First-principles data

Compound	Symmetry	System	measured	Theory	Remark	Calculated smallest direct gap [eV]
(100) Ba2Bi2S5 surface	C2/m	film 11.8 angstroms in thickness	-	r²SCAN+SOC	-	0.917
InB3N4	P3m1	(11-20) surface, 6.9 Å film	-	r²SCAN+SOC	-	0.556
(100) NaAg2AsO4 surface	I-42m	film 12.3 angstroms in thickness	-	r²SCAN+D3(BJ)-ATM	-	0.873
BaZn2Sb2	Pnma	-	-	HSE	-	0.294
BiSF	P3m1	-	-	HSE06+D3	doubtful: it relaxed to a cell whose proportions differ from the given one's by over 8%	2.354
(100) BeTl2SiTe4 surface	I-42m	film 4.2 angstroms in thickness	-	HISS+SOC	-	0.767
CuAlSe2	P4_2/m	-	CuAlSe2 (chalcopyrite, I-42d): band gap 2.67 eV (298 K)	LDA	-	2.815
Au2SeCl2	P-1	-	-	TM	-	0.957
BaV2O6	C2/m	-	-	HISS	-	5.226
(100) KAuBr3 surface	C2/m	film 16.2 angstroms in thickness	-	HSE	-	1.156
W2S3Se	Pc	two-dimensional structure, N = 2 layers	-	HSE06+D3	-	1.958
CsRb2MgBr5	Immm	-	-	EV93	-	4.366